DFT results

Crystal, Symmetry, Functional, Remark, Energy of mixing from NbC and CrC in the Fm-3m structure [meV/atom]
Cr₃NbC₄, No. 221, HSE06, doubtful: the cell and its end members may not have kept one structure, 7.761
NbCrC2, P4/mmm, r2SCAN, doubtful, 35.58